First-principles data

When Li2Ni3Te2O12 [R-3] is calculated with r2SCAN, the magnetic moment is 0.00 μB/atom.
When FeRuRhGe [F-43m] is calculated with r2SCAN, the density is 10.31 g/cc, the atomisation energy per atom is 5.39 eV/atom and the N(EF) is 0.494 per eV per atom.
When Mg3CuAu2In3 [P-62m] is calculated with r2SCAN, the V/N is 19.2 Å^3/atom.
When Ca2C6P [R-3m] is calculated with r2SCAN+rVV10, the density is 2.47 g/cc, the energy relative to the most stable decomposition products is 45 meV/atom, the atomisation energy per atom is 6.38 eV/atom and the N(EF) is 0.27 per eV per atom.
When Tl2O2(CO3) [Fmm2] is calculated with r2SCAN+rVV10, the density is 8.50 g/cc, the energy relative to the most stable decomposition products is 39 meV/atom and the atomisation energy per atom is 4.34 eV/atom.
We ran r2SCAN+rVV10 on GdS2 [P21/c] and found that its magnetic moment is 0.00 μB/atom.
When YAcO2Cl2 [Imma] is calculated with HSE06, the computed E_gap is 6.26 eV.
When RhIrPt [P4mm] is calculated with r2SCAN, the V/N is 14.4 Å^3/atom.
We ran r2SCAN on BaMnCuAs2 [I-4m2] and found that its E_form is -0.80 eV/atom.
We ran rev-vdW-DF2 on thallium(I) bromide [R3m] and found that its density is 5.80 g/cc. Measurements on TlBr (cubic, Pm-3m) find a density of 7.4529 g/cm³ (single crystal, 298 K).
When pyrochroite Mn(OH)2 [P-3m1] is calculated with r2SCAN, the magnetic moment is 0.00 μB/atom.
We ran r2SCAN+rVV10 on Mg2ZnS3 [P-3m1] and found that its magnetic moment is 0.00 μB/atom.